DFT results

r2SCAN on HSE06 geometries predicts that a defect pair of a substitutional Ge dopant and a substitutional N dopant in C (Fd-3m) (charge 0, spin 1/2, about Cs symmetry, nucleus: C with 4 C at 1.53 to 1.55 Å, 2.35 Å from the atom with the most spin) (remark: in a test radical the isotropic part was over 25% off the all-electron value) has an isotropic ¹³C hyperfine coupling a of 24.3 MHz and an axial ¹³C hyperfine coupling b (A∥ = a + 2b) of 1.97 MHz.
PBEsol on HSE06 geometries predicts that a defect pair of a F-on-C substitution and a Si-on-C antisite in 4H-SiC (P6₃mc) (4H polytype, charge 0, spin 1/2, on the quasi-cubic site of C and the quasi-cubic site of C, about C1 symmetry, nucleus: C with 4 Si at 1.86 to 1.89 Å, 4.98 Å from the atom with the most spin) has an isotropic ¹³C hyperfine coupling a of 27.6 MHz, an axial ¹³C hyperfine coupling b (A∥ = a + 2b) of 2.03 MHz and a net spin on the atom (in its Voronoi cell) of 0.023 electrons.